DFT results

formula, system, functional, remark, A_iso(¹⁹⁷Au) [MHz], ¹⁹⁷Au anisotropic hyperfine coupling b (A∥ = a + 2b) [MHz]
silicon-I, "Au(Si)–C(Si) complex, charge 0, spin 1/2, about Cs symmetry, nucleus: Au with 1 C at 2.23 Å and 3 Si at 2.47 to 2.52 Å, part of the defect, 2.52 Å from the atom with the most spin", PBEsol on HSE06 geometries, "transition-metal guests' couplings missed their lab check; the orbital term is left out, and may be large", -15.3, 13.4